Simulation summary

| Compound | Case | Theory | Remark | Result |
|---|---|---|---|---|
| aq. H2O2 oxidation of InCl2(H2O)-AsH2 (In-As bond, InAs cluster model) | 3 additional H2O treated explicitly, etchant at 1 mol dm⁻³, oxidation in one elementary step as an alternative to the lowest route found | ωB97M-V/SMD//B3LYP-D4 | this method missed its lab check; a closed shell was kept, though an open one is lower; probably too high, as this functional overestimates saddles with a long O-O bond; the metal has fewer neighbors than in many solids, so may react far more easily than its film; the metal may hold too few waters; ωB97M-V's barriers on metals are below measured ones | ΔG‡ at 25 °C (maximum rise in G from the reactants or any prior minimum) 132.1 kJ/mol |
| ligand-transfer intermediate in the gas-phase reaction SnH2Cl2 + AlH3 → SnH3Cl + AlH2Cl | spin multiplicity 1, containing both the breaking and the forming bonds | r2SCAN-D4//ωB97X-D3(BJ) | not checked against measurements | H − H(separated reactants) at 298 K -68.4 kJ/mol |
| clean (001) surface of monoclinic ZrO2 | ordered monolayer of the amine C18H39N (R-NH2 → RNH2*, R = octadecyl), areal density 3.73 nm⁻², 1-molecule supercell | optB88-vdW on rev-vdW-DF2 geometries | not checked against measurements; the surface may rebuild to a lower form | ΔE_rxn per molecule (vs uncoated surface + gas, negative if favourable) -3.57 eV |
| m-HfO2 | Cu_{i}-In_{Hf}, charge 0, atom: Cu with 5 O at 1.98 to 2.32 Å, 1 In at 2.46 Å and 2 Hf at 2.66 to 2.80 Å, part of the defect | HSE06 ΔSCF on r2SCAN geometries | such values missed their lab check, which had only other elements | Cu 2p core-level binding energy shift relative to substitutional Cu on the Hf site in charge state -3 2.66 eV |